Computed values

With PBE0-D3(BJ), we obtain for the gas-phase reaction CH3CH2I → C2H5 + I an enthalpy of reaction at 298 K of 225.7 kJ/mol and a molar reaction entropy at 298 K, 1 bar of 142 J/(mol K).